First-principles data

compound  system  functional  remark  transition level (0/2−) above Ev [eV]
interstitial O in amorphous InGaZnO4 (cooled at 3 K/ps)  at a site where it rests at charge 0 as a peroxide ion, with O bonded to Zn at 2.08 Å, Ga at 2.20 Å, Zn at 2.21 Å, and O bonded to Ga at 1.93 Å, In at 2.20 Å  HSE  a learned potential made the glass; not checked against measurements, and a related check on crystals missed; one site in one model  1.78